According to GGA-PBEsol, orthorhombic Ba-Pd compound BaPd (No. 63) (remark: doubtful) has a unit cell dimension a of 4.353 Å. When unstrained BN (cubic, F-43m) is measured, the band gap is 6.36 eV. According to HSE06@PBE, cubic BN (No. 216) (+3% (110) biaxial strain) has a calculated E_g of 5.58 eV. According to PET-OMAD-S (machine-learned potential), Cu3Au-type Pt3Sn (under 3 GPa) has a K_0 of 215 GPa. At the GGA-PBEsol level, AlNTi2 MAX phase (-0.5% (0001) biaxial strain) shows an out-of-plane strain normal to (0001) of 0.312 %. At the PBEsol on HSE06 bands+SOC level, rhombohedral CdSSeZn (No. 160) shows an electron mobility (directional average, 300 K) of 551.4 cm² V⁻¹ s⁻¹, an in-plane (basal) electron mobility at room temperature of 546.4 cm² V⁻¹ s⁻¹, a mobility of electrons parallel to the c axis at room temperature of 561.6 cm² V⁻¹ s⁻¹, a directionally averaged hole mobility at room temperature of 56.11 cm² V⁻¹ s⁻¹, a μ_h in the basal plane at room temperature of 68.06 cm² V⁻¹ s⁻¹ and a hole mobility along the c axis at room temperature of 32.23 cm² V⁻¹ s⁻¹. At the PW91 level, tetragonal strontium mercury nitride Sr2HgN2 (No. 139) shows a volume per atom of 20.4 A^3/atom. In the lab, KBr (NaCl type, Fm-3m) at ambient pressure shows a bulk modulus of 15.2 GPa (mean cation polyhedral modulus, equals crystal's by symmetry). According to GGA-PBEsol, rock-salt KBr (Fm-3m) (at 1.5 GPa) has a K_0 of 23 GPa. According to PBEsol+U, trigonal BeS2SeZn2 (No. 156) (+1.5% (0001) biaxial strain) has a volume per atom of 19.1 A^3/atom.